At the r²SCAN+rVV10 level, the band of the bend of OH bonded to Ga and In (mixed with the bend of NH bonded to C and Si; the lower in wavenumber of 2 such; one mode per cell) at the reacting site before the step O-H* + O-SiH2(NHtBu)* → (O)2SiH2* + tBuNH2 (earlier: SiH2(NHtBu)2 binds at O-H and loses NHtBu as tBuNH2) on amorphous InGaZnO4 slab bearing 6.9 OH per square nanometer of surface (1.2 nm² supercell) (remark: not checked against measurements; one small patch, and a learned potential made the glass) shows an integrated IR absorption intensity per cell, polarised along the surface normal of 27 km/mol.